Computed values

Cu2Sb (P4/nmm)
functional: r²SCAN
electronic density of states N(EF) with SO coupling: 0.27 per eV per atom

monoclinic SrZrSiO5 (#15)
functional: r2SCAN shifted to the HSE06 gap
n(0): 1.80
high-frequency dielectric constant: 3.23
RI at 589 nm: 1.82
double refraction at long wavelengths: 0.077
optical birefringence at 589 nm: 0.083
Abbe number: 48

orthorhombic Rh4IrZn (#47)
functional: r²SCAN
incompressibility: 263 GPa

triclinic Ba5Mo2N7 (#2)
functional: r²SCAN
r2SCAN-calculated gap in the absence of spin-orbit effects: 1.08 eV

monoclinic BaPd2As2 (#11)
functional: r²SCAN
free-carrier plasma frequency: 4.03 eV
root-mean-square Fermi velocity: 4.91 ×10⁵ m/s
interconnect figure of merit ρλ: 16.7 ×10⁻¹⁶ Ω m²
smallest principal plasma frequency: 1.48 eV
ħω_p (max): 4.82 eV
electrical resistivity times electron mean free path (ρ·λ) for transport along the best axis: 11.7 ×10⁻¹⁶ Ω m²

monoclinic NiRuSe4 (#14)
functional: r²SCAN
average Bader volume per Ni atom: 11.6 Å3
average Bader volume per Ru atom: 15.4 Å3
average Bader volume per Se atom: 20.3 Å3

rhombohedral LaInO3 (#167)
functional: r²SCAN
electron density-of-states effective mass: 0.52 m_0
Nc at room temperature: 9.4e+18 per cm³
spacing of the two lowest CBs: 0.73 eV
effective mass (holes): 1.5 m_0
hole density-of-states effective mass: 6.3 m_0
hole effective density of states (Nv) at room temperature: 4e+20 per cm³

Y3Ta2N6 (I4/mmm)
functional: r²SCAN
average Bader volume per Y atom: 13.6 Å3
average Bader volume per Ta atom: 11.0 Å3
average Bader volume per N atom: 14.7 Å3